formula; symmetry; system; method; result
Cs₃Mg₃Br₇Cl₂; C2/m; -; DFT-PBEsol; "m_h* (harmonic average over directions) 1.210 m_0; energy of mixing ΔE_mix (reference states: CsMgCl₃ and CsMgBr₃, both in space group R-3m) 2.904 meV/atom"
B2 CoAl; -; (110) face, 10.1 Å thick; DFT-PBE; density of states within about 0.2 eV of the Fermi energy 0.626 states/eV per atom